First-principles data

TiV₂Pd in Ama2 was studied in r2SCAN, where its mean Bader basin volume (Ti) equals 10.9 Å³, its mean Bader basin volume (V) equals 12.9 Å³ and its mean Bader basin volume (Pd) equals 21.9 Å³.